{"compound": "MgSbSe2I", "space_group": "C2/m", "system": "(010) surface, 8.1 Å film", "method": "MACE-MPA-0 (machine-learned potential)", "surface formation energy [J/m^2]": 0.26}
{"compound": "(110)-oriented orthorhombic CuHf3C surface", "space_group": "Cmcm, #63", "system": "12.6 Å thick layer", "method": "BEEF-vdW", "remark": "doubtful: it includes the strain energy of another functional's geometry", "surface formation energy [J/m^2]": 2.34}
{"compound": "(010)-oriented monoclinic HfPbO3 surface", "space_group": "P21/m, #11", "system": "6.9 Å thick layer", "method": "HSE06", "surface formation energy [J/m^2]": 0.76}
{"compound": "(101)-oriented tetragonal Ni4IrSc5 surface", "space_group": "P4/mmm, #123", "system": "9.2 Å thick layer", "method": "vdW-DF-cx", "remark": "doubtful: it includes the strain energy of another functional's geometry", "surface formation energy [J/m^2]": 2.45}
{"compound": "(11-20)-oriented hexagonal Hf2CSi surface", "space_group": "P63/mmc, #194", "system": "4.9 Å thick layer", "method": "HISS", "remark": "doubtful: it includes the strain energy of another functional's geometry", "surface formation energy [J/m^2]": 2.48}
{"compound": "(100)-oriented tetragonal Zn2BaSb2 surface", "space_group": "P4/nmm, #129", "system": "5.0 Å thick layer", "method": "PET-OMat-S (machine-learned potential)", "surface formation energy [J/m^2]": 0.30}
{"compound": "(100)-oriented monoclinic ordered Cd0.2Hg0.4Zn0.4Te surface", "space_group": "C2, #5", "system": "15.0 Å thick layer", "method": "HSE06", "surface formation energy [J/m^2]": 0.40}
{"compound": "(0001)-oriented hexagonal BiGa3 surface", "space_group": "P63/mmc, #194", "system": "11.5 Å thick layer", "method": "WC", "remark": "doubtful: it includes the strain energy of another functional's geometry", "surface formation energy [J/m^2]": 0.51}
{"compound": "(101)-oriented tetragonal ordered CoGa0.8Al0.2 surface", "space_group": "P4/mmm, #123", "system": "11.1 Å thick layer", "method": "PBEsol", "surface formation energy [J/m^2]": 2.61}
{"compound": "(100)-oriented tetragonal SnPtRhSc surface", "space_group": "I-4m2, #119", "system": "8.4 Å thick layer", "method": "PET-MAD-S 1.6 (machine-learned potential)", "surface formation energy [J/m^2]": 1.35}
{"compound": "(010)-oriented monoclinic Ir2Ca3Ge4 surface", "space_group": "C2/m, #12", "system": "8.6 Å thick layer", "method": "optB88-vdW", "remark": "doubtful: it includes the strain energy of another functional's geometry", "surface formation energy [J/m^2]": 1.05}
{"compound": "CaZnPtGe2", "space_group": "I-4m2", "system": "(100) surface, 4.2 Å film", "method": "PET-OMat-S (machine-learned potential)", "surface formation energy [J/m^2]": 0.69}
{"compound": "(010)-oriented orthorhombic ordered In0.5Ga0.5P0.5As0.5 surface", "space_group": "Pmm2, #25", "system": "6.1 Å thick layer", "method": "r2SCAN", "surface formation energy [J/m^2]": 0.75}
{"compound": "Fe2CoAl", "space_group": "F-43m", "system": "(110) surface, 4.0 Å film", "method": "HISS", "remark": "doubtful: it includes the strain energy of another functional's geometry", "surface formation energy [J/m^2]": 1.63}
{"compound": "(100)-oriented tetragonal Co8Fe surface", "space_group": "I4/mmm, #139", "system": "3.7 Å thick layer", "method": "MEAM (force field)", "surface formation energy [J/m^2]": 2.22}
{"compound": "Ge3O4", "space_group": "Pbam", "system": "(010) surface, 12.5 Å film", "method": "r2SCAN+rVV10", "surface formation energy [J/m^2]": 0.63}
{"compound": "RuIr3Co", "space_group": "C2/m", "system": "(100) surface, 9.7 Å film", "method": "LDA", "remark": "doubtful: it includes the strain energy of another functional's geometry", "surface formation energy [J/m^2]": 3.32}
{"compound": "PtTe5", "space_group": "P2/m", "system": "(100) surface, 20.4 Å film", "method": "HISS", "remark": "doubtful: it includes the strain energy of another functional's geometry", "surface formation energy [J/m^2]": 0.28}
{"compound": "(001)-oriented monoclinic Au6Pd2Cr surface", "space_group": "C2/m, #12", "system": "6.1 Å thick layer", "method": "TM", "remark": "not the ground state; doubtful: it includes the strain energy of another functional's geometry", "surface formation energy [J/m^2]": 1.59}
{"compound": "BaLa3", "space_group": "P4/mmm", "system": "(110) surface, 5.2 Å film", "method": "HSE06", "remark": "doubtful: it includes the strain energy of another functional's geometry", "surface formation energy [J/m^2]": 0.50}
{"compound": "(110)-oriented L21-AlNi2Ti surface", "system": "4.1 Å thick layer", "method": "SevenNet-l3i5 (machine-learned potential)", "surface formation energy [J/m^2]": 1.44}
{"compound": "(110)-oriented monoclinic Ru2Mo surface", "space_group": "C2/m, #12", "system": "7.8 Å thick layer", "method": "r2SCAN", "surface formation energy [J/m^2]": 3.10}
{"compound": "(100)-oriented monoclinic ordered Ga0.4Al0.6P surface", "space_group": "C2, #5", "system": "4.3 Å thick layer", "method": "PBEsol+D3(BJ)", "remark": "doubtful: it includes the strain energy of another functional's geometry", "surface formation energy [J/m^2]": 1.50}
{"compound": "(100)-oriented CuAl2-type FeGe2 surface", "system": "8.7 Å thick layer", "method": "PBEsol", "surface formation energy [J/m^2]": 1.59}